{"compound": "trigonal InCdTiCl6 (11-20)", "space_group": "P312, trigonal", "system": "13.2 Å film", "method": "DFT (PBEsol)", "surface energy [J/m²]": 0.1}
{"compound": "BaCu2Al", "space_group": "R-3m", "system": "(10-10) surface, 7.4 Å film", "method": "DFT-LDA", "remark": "doubtful: it includes the strain energy of another functional's geometry", "surface energy [J/m²]": 1.4}